{"formula": "Cd4Hg2STe5", "sg": "P3m1", "xc": "DFT (LDA)", "remark": "doubtful: it includes the strain energy of another functional's geometry", "enthalpy of formation [eV atom⁻¹]": -0.3}
{"formula": "SrGa2Se4", "sg": "I422", "xc": "DFT (r2SCAN)", "enthalpy of formation [eV atom⁻¹]": -1.2}
{"formula": "CsNaPH", "sg": "P3m1", "xc": "hybrid DFT (HSE06)", "enthalpy of formation [eV atom⁻¹]": -0.4}
{"formula": "LaSc4", "sg": "I4/mmm", "xc": "DFT (PBEsol)", "enthalpy of formation [eV atom⁻¹]": 0.1}
{"formula": "SrTaNO2", "sg": "P4mm", "xc": "SevenNet-0+D3(BJ) (machine-learned potential)", "enthalpy of formation [eV atom⁻¹]": -2.5}
{"formula": "ordered Sc0.5Al0.5N", "sg": "R3m", "xc": "DFT (LDA)", "remark": "doubtful: it includes the strain energy of another functional's geometry", "enthalpy of formation [eV atom⁻¹]": -1.8}
{"formula": "Ni4PdPt3", "sg": "I4/mmm", "xc": "DFT (PBEsol)", "enthalpy of formation [eV atom⁻¹]": -0.1}
{"formula": "Ti3TaGa2C2", "sg": "P3m1", "xc": "OFR2", "enthalpy of formation [eV atom⁻¹]": -0.8}
{"formula": "Mo2PtRh", "sg": "Pmm2", "xc": "DFT (PBEsol)", "enthalpy of formation [eV atom⁻¹]": -0.3}
{"formula": "CaPt2SiGe", "sg": "I4mm", "xc": "hybrid DFT (HSE06)", "enthalpy of formation [eV atom⁻¹]": -0.9}
{"formula": "LiLa2FeO6", "sg": "R-3", "xc": "optPBE-vdW", "remark": "not the ground state", "enthalpy of formation [eV atom⁻¹]": -2.8}
{"formula": "RuCu3", "sg": "Pm-3m", "xc": "DFT (PBEsol)", "enthalpy of formation [eV atom⁻¹]": 0.3}